Computed values

## BiSnSr₂P₂ (P4mm)
MACE-MPA-0 (machine-learned potential) results
atomic volume: 30 Å³ per atom

## ZnCs₂S₂O₆ (R3̄m)
DFT-PBEsol results
atomic volume: 16 Å³ per atom

## SnIn₃ (Fm3̄m)
DFT-PBE results
atomic volume: 28 Å³ per atom

## W₄Nb (Fmmm)
MACE-MPA-0 (machine-learned potential) results
atomic volume: 16 Å³ per atom